Calculations on an atomically thin sheet of GeSe (germanium monoselenide) (+3% equibiaxial in-plane strain) with GGA-PBE yield an electron affinity of 3.60 eV. With bond-order (force field), we obtain for cadmoselite (cadmium selenide) (-1.5% axial strain in the [0001] direction) (remark: without LO-TO splitting) a highest zone-center phonon frequency of 230 cm⁻¹. Calculations on BaCd<sub>2</sub>CTe [P3m1, #156] with LDA yield a volume of 24.1 Å³ per atom. With GGA-PBE, we obtain for GeH<sub>4</sub> (germanium tetrahydride) [Cmcm, #63] a density of states within about 0.2 eV of the Fermi level of 0.135 states/eV per atom. Calculations on SnS<sub>2</sub> (tin(IV) sulfide) [P6<sub>3</sub>/mmc, #194] with LDA (remark: doubtful) yield a density of states within about 0.2 eV of the Fermi level of 0.206 states/eV per atom. Calculations on GaBAs2 [R3m] with GW (G₀W₀@PBE) yield a computed smallest direct gap of 0.919 eV. Calculations on WO2 [Fm-3m] (at 6 GPa) with GGA-PBEsol yield a lattice constant a of 4.866 Å, a density of 12.44 g/cm³, a mean distance to the nearest neighbour of 2.107 Å and a mean distance from the W site to its 8 nearest neighbours of 2.107 Å. Measurements on WO2 (monoclinic, P21/c) at ambient pressure find a density of 10.8 g/cm³ (298 K). Calculations on CsPbFBr2 [P4/mmm] (-0.75% uniaxial strain along [110]) with GGA-PBE yield a computed smallest direct gap of 1.952 eV.